According to MACE-MPA-0 (machine-learned potential), ordered MoGe0.5Si1.5(110) (#99) (9.1 Å film) has a surface energy γ of 1.9 J/m2.

At the r²SCAN level, a (11-20) slab of scandium zirconium nitride Sc2ZrN2 (#166) (8.0 Å film) shows a vacuum work function of 3.1 eV.

According to ωB97X, the neutral point defect V_Te (site 2 of 2) in Te3Se4 (#12) (35-atom cell) (remark: doubtful) has a calculated largest Eg near the Fermi energy of 3.675 eV and a calculated energy separation between the highest filled and lowest empty states of 3.675 eV.

At the PET-MAD-S 1.6 (machine-learned potential) level, Hf2Ta3Si4 (P21/c) shows a formation energy per atom of -0.8 eV per atom.